Computed values

| compound | space group | system | method | result |
|---|---|---|---|---|
| trigonal YHf₂N₃ (yttrium hafnium nitride) | P3̄m1, #164 | - | the bands' velocities (r2SCAN, with PBEsol's spin-orbit correction) | bare plasma frequency from the r2SCAN functional, after any correction for spin-orbit effects 6.79 eV |
| Hf4ZrN5 | I4/m | (310) surface | r²SCAN | WF 2.15 eV |
| orthorhombic Sr₂CdAs₂ (strontium cadmium arsenide) | Cmc2₁, #36 | (011) surface plane | r²SCAN | surface formation energy 0.72 J/m^2 |
| orthorhombic Cs₂PdAs₂ (cesium palladium arsenide) | Cmcm, #63 | - | HSE | magnetization M 0.00 Bohr magnetons per atom |